Computed values

Crystal, Symmetry, Case, Functional, Remark, r²SCAN barrier height Eb for dissociative chemisorption of gaseous H2S [eV]
Pt7SnSi2, I4/mmm, (116) surface, DFT-r2SCAN, "on (116), with the saddle 0.98 eV below the gas", 0.00
(20-1) YMg5Pd6 surface, "Cmmm, orthorhombic", -, "the study of a molecule's splitting in DFT (r²SCAN, on a path from the gas that only a learned potential relaxed)", on (20−1), 0.00
(110) LaCoNi4 surface, "Cmmm, orthorhombic", -, "the study of a molecule's splitting in DFT (r²SCAN, on a path from the gas that only a learned potential relaxed)", on the LaNi side of (110), 0.00
(0001) D024 TiPd3 surface, "P6_3/mmc, hexagonal", -, "the study of a molecule's splitting in DFT (r²SCAN, on a path from the gas that only a learned potential relaxed)", on the second side of (0001), 0.00